Simulation summary

According to r2SCAN meta-GGA, the (100) surface of AgCd2GaSe4 [I-42m] (6.0 Å film) has an electron affinity of 4.38 eV.

According to vdW-DF-cx, Y5Ge3 [P63/mcm] has a density of states within about 0.4 eV of the Fermi energy of 0.640 states/eV per atom.

At the MACE-MPA-0 (machine-learned potential) level, a neutral Ni monovacancy in Ta2V3Ni [R-3m] (24-atom host supercell, chemical potentials taken from the elemental phases) shows an E_f of 2.63 eV.

At the r2SCAN+rVV10 level, the (110) surface of YSc2Cu [Cmcm] (8.5 Å film) shows a specific surface energy of 1.58 J/m2.

At the HSE06 hybrid DFT level, NaTeAsO5 [P-1] shows a calculated energy gap of 4.63 eV.

According to PET-OMat-S+D3(BJ) (machine-learned potential), a sheet of SbP [R3m] (number of layers: 5) has an energy of cleavage of 1.05 J/m2.

According to HSE06 hybrid DFT, the (001) surface of K2NiF4-type Ca2SiO4 [I4/mmm] (5.8 Å film) has an electron affinity of 0.79 eV.

At the DFT (PBEsol) level, the (110) face of Y4AlSe2 [Cmcm] (7.6 Å thick) shows a density of states within about 0.2 eV of the Fermi energy of 0.788 states/eV per atom.

At the MS-PBEl level, a neutral In monovacancy (site 4 of 5) in ordered In0.625Al0.375Sb [Cm] (48-atom supercell) (remark: doubtful: the moment doesn't fit the electron count, so bands are partly filled on this k-mesh) shows a total spin moment ms of the cell of 0.539 μB and a largest atomic spin magnetic moment of 0.053 μB.

At the r2SCAN meta-GGA level, the (110) face of BiTeS [C2/m] (16.4 Å thick) shows a WF of 4.45 eV.

At the PET-MAD-S 1.6 (machine-learned potential) level, Cs2SnZn2Te4 [C2/m] shows an E_f of -0.80 eV atom⁻¹.

At the r2SCAN+D3(BJ)-ATM level, a neutral N monovacancy in TiMoCN [P63mc] (32-atom supercell) shows a density of states within about 0.4 eV of the Fermi energy of 0.371 states/eV per atom, a spin polarization near EF of 10.00 %, a total spin moment ms of the cell of 8.237 μB and a largest atomic spin magnetic moment of 0.523 μB.